First-principles data

compound; symmetry; system; functional; remark; CBM depth below vacuum [eV]
diaspore (HAlO2); Pnma; (010)-oriented surface, 4.3 Å thick film; PBEsol; -; 4.6
sodium indate(10-10) surface; R-3m; 5.7 Å thick film; PBE; -; 5.0
Bi2SeTe2; R3m; freestanding sheet, 3 monolayers; HSE06@PBE; doubtful; 5.3
open-framework Si (Si24); Cmcm; (001) surface, 6.3 Å film, hydrogen-capped; PBE; -; 3.8